amorphous In-Ga-O with In:Ga = 2:1, O atom (bonded to 1 In and 2 Ga at 1.82 to 2.08 Å), quenched sample no. 7, free of defects
functional: r²SCAN with semicore states
remark: such values missed their lab check; a learned potential made the glass
¹⁷O C_Q: 6.01 MHz